Calculated properties

Crystal & Symmetry & System & Method & Remark & Result \\
\hline
PbZrO3 & Pbam & interstitial C & DD-RSH-CAM & this charge state isn't settled & minimum C–O interatomic distance in charge state +4 1.26 angstrom; minimum C–O interatomic distance in charge state -2 1.43 angstrom \\
alpha-tellurium dioxide & - & C_i & hybrid DFT (HSE06) & this charge state isn't settled & minimum C–O interatomic distance in charge state +1 1.27 angstrom \\